PBEsol run on calcium magnesium silicide (CaMgSi) (P-6m2), (11-20) surface, 6.9 Å slab finished: mean distance to the nearest neighbour = 2.771 Å, distance between the film's outermost nuclei = 5.019 Å, shortest distance between two atoms = 2.603 Å
PBE run on aluminum nitride (AlN), (10-10) surface, 10.9 Å slab finished: mean distance to the nearest neighbour = 1.850 Å, distance between the film's outermost nuclei = 8.945 Å, shortest distance between two atoms = 1.775 Å
PBE+D3(BJ) run on Bi3SbTe6 (Cm), 2D sheet, 2-layer finished: mean distance to the nearest neighbour = 3.062 Å, height between the outermost atoms = 17.68 Å, mean spacing of the layers = 10.15 Å
PBE+D3(BJ) run on SnTiS2Se2 (C2/m), 2D sheet, 2-layer finished: mean distance to the nearest neighbour = 2.514 Å, height between the outermost atoms = 9.216 Å, mean spacing of the layers = 5.910 Å
r2SCAN run on η-Sn4Au(001) surface (Ccce), 6.5 Å slab finished: mean distance to the nearest neighbour = 2.703 Å, distance between the film's outermost nuclei = 4.753 Å, shortest distance between two atoms = 2.700 Å
PBE run on Ta4N5(001) surface (I4/m), 6.4 Å slab finished: mean distance to the nearest neighbour = 2.068 Å, distance between the film's outermost nuclei = 4.770 Å, shortest distance between two atoms = 2.000 Å
PBE run on Pt3SeS5, 2D sheet finished: mean distance to the nearest neighbour = 2.414 Å, height between the outermost atoms = 2.591 Å, lattice constant a = 6.236 Å, mean distance from Se to its 3 nearest neighbours = 2.509 Å, mean distance from S to its 3 nearest neighbours = 2.405 Å
LDA run on K2PtS2 (Immm), (010) surface, 6.9 Å film finished: mean distance to the nearest neighbour = 2.578 Å, distance between the film's outermost nuclei = 5.742 Å, shortest distance between two atoms = 2.348 Å
PBE run on AlGaInAs3, (010) thin film, ~10 Å thick ({100} of the parent tetragonal lattice), outermost As replaced by P finished: mean distance to the nearest neighbour = 2.462 Å, height between the outermost atoms = 8.687 Å, distance from a replaced site to the nearest atom of the rest of the film = 2.376 Å
PBE run on CoPtGeSi (P21), (100) surface, 4.8 Å film finished: mean distance to the nearest neighbour = 2.379 Å, distance between the film's outermost nuclei = 3.164 Å, shortest distance between two atoms = 2.357 Å
PBE run on ordered Zr0.5Ti0.5N(10-10) surface (R-3m), 3.6 Å slab finished: mean distance to the nearest neighbour = 2.046 Å, distance between the film's outermost nuclei = 4.029 Å, shortest distance between two atoms = 1.944 Å
PBEsol run on Fe2SrO3(100) surface (Cmmm), 5.8 Å slab finished: mean distance to the nearest neighbour = 1.997 Å, distance between the film's outermost nuclei = 4.000 Å, shortest distance between two atoms = 1.857 Å
PBE run on AgInSn (Cm), (010) surface, 6.4 Å film finished: mean distance to the nearest neighbour = 2.982 Å, distance between the film's outermost nuclei = 4.866 Å, shortest distance between two atoms = 2.827 Å
PBE+D3(BJ) run on WTaS3Se (C2/m), 2D sheet, 2-layer finished: mean distance to the nearest neighbour = 2.448 Å, height between the outermost atoms = 9.388 Å, mean spacing of the layers = 6.224 Å
PBEsol run on MoRu (P-6m2), (11-20) surface, 6.8 Å film finished: mean distance to the nearest neighbour = 2.580 Å, distance between the film's outermost nuclei = 5.291 Å, shortest distance between two atoms = 2.552 Å
PBE+D3(BJ) run on MoSeTe (R3m), 2D sheet, 2-layer finished: mean distance to the nearest neighbour = 2.599 Å, height between the outermost atoms = 10.07 Å, mean spacing of the layers = 6.576 Å
PBE+D3(BJ) run on Y2GeI2 (R-3m), 2D sheet, 3-layer finished: mean distance to the nearest neighbour = 2.979 Å, height between the outermost atoms = 28.05 Å, mean spacing of the layers = 10.47 Å
PBE run on Pd2ScNa(110) surface (P4/mmm), 6.8 Å slab finished: mean distance to the nearest neighbour = 2.803 Å, distance between the film's outermost nuclei = 5.088 Å, shortest distance between two atoms = 2.633 Å
PBEsol run on ilmenite-type magnesium metagermanate(0001) surface (R-3), 18.3 Å slab finished: mean distance to the nearest neighbour = 1.907 Å, distance between the film's outermost nuclei = 16.61 Å, shortest distance between two atoms = 1.857 Å
rev-vdW-DF2 run on CdI2-type iron(II) bromide, 2D sheet, 2-layer finished: mean distance to the nearest neighbour = 2.602 Å, height between the outermost atoms = 9.243 Å, mean spacing of the layers = 6.224 Å
PBE run on GaInO3(0001) surface (R-3), 19.1 Å slab finished: mean distance to the nearest neighbour = 2.012 Å, distance between the film's outermost nuclei = 17.00 Å, shortest distance between two atoms = 1.942 Å
PBEsol run on NbVO4(100) surface (P-42_1m), 9.4 Å slab finished: mean distance to the nearest neighbour = 1.897 Å, distance between the film's outermost nuclei = 9.091 Å, shortest distance between two atoms = 1.825 Å
r2SCAN run on potassium chloride (KCl), (110) surface, 11.0 Å slab finished: mean distance to the nearest neighbour = 3.087 Å, distance between the film's outermost nuclei = 8.815 Å, shortest distance between two atoms = 3.062 Å
PBE run on In (I4/mmm), (001) surface, 9.1 Å film finished: mean distance to the nearest neighbour = 3.375 Å, distance between the film's outermost nuclei = 6.989 Å